crystal  symmetry  method  result  experimental value
Mo3P2  Pnma  DFT (r2SCAN)  4d-projected electron count per Mo site in the occupied bands 5.4; centroid of the occupied Mo 4d PDOS (EF = 0) -2.92 eV; 3p-projected electron count per P site in the occupied bands 3.4; centroid of the occupied P 3p PDOS (EF = 0) -4.99 eV  -
SrZnO2  R-3m  DFT (r2SCAN)  mh* (ab plane) 2.6 m₀; hole effective mass along the c axis 1.1 m₀  -
K2HfF6  C2/c  r2SCAN shifted to the HSE06 gap  RI (long-wavelength limit) 1.49; clamped-ion dielectric permittivity ε(∞) 2.22; optical constant n at 589 nm 1.50; birefringence Δn at long wavelengths 0.025; birefringence (λ = 589 nm) 0.026; V-number 100  refractive index 1.461 (monoclinic, single crystal, greatest principal value)
ScZrC  C2/m  DFT (r2SCAN)  reflectivity (450 nm) 30 %; reflectivity (550 nm) 35 %; reflectivity (633 nm) 40 %; reflectivity (650 nm) 42 %  -
La3RhSe2  I4/mmm  r2SCAN+rVV10  reflectivity (450 nm) 30 %; reflectivity (550 nm) 25 %; reflectivity (633 nm) 28 %; reflectivity (650 nm) 30 %  -
UTe4Cl6  C2/m  hybrid DFT (HSE06)  calculated bandgap 0.86 eV  -
Fr2RbSbBr6  Fm-3m  r2SCAN+rVV10  energy separation ΔE to the next valence band 1.04 eV  -
ZrTiSnO6  P42nm  DFT (r2SCAN)  band gap pressure coefficient 14.4 meV/GPa; calculated dE_g/d ln V -3.06 eV; calculated derivative of the smallest direct gap with respect to ln V -3.06 eV; bulk modulus 213 GPa  -